Calculated properties

Cu3SbTe4 [C2/m, #12] by MACE-MPA-0 (machine-learned potential) → formation energy -0.01 eV per atom
ordered ScTe0.5Se0.5 [P63/mmc, #194] by DFT-PBEsol (remark: without LO-TO splitting) → highest zone-center phonon frequency 266 cm⁻¹
TaN [P63/mmc, #194] by DFT-HSE06 → theoretical band gap 0.00 eV [lab value: TaN (ε, hexagonal B35): band gap = 0 eV (a metal, no gap)]
YZn2SbO6 [R3, #146] by DFT-HSE06 → theoretical smallest direct gap 4.275 eV
K2MgSiS4 [I-42m, #121] by TM → hole mass (harmonic mean over directions) 1.367 m_e
palmierite-type Ba3Nb2O8, -2% biaxial strain in the (10-10) plane by r2SCAN+rVV10 → energy relative to the unstrained cell 6.801 meV/atom, mean in-plane stress, positive in tension -3.242 GPa
Hf3Ti3MoW2Cu3 [Imm2, #44] by DFT-PBEsol → bulk modulus 167 GPa
CoSb2 [I4/mcm] by r2SCAN+rVV10 → volume 18.9 Å³ per atom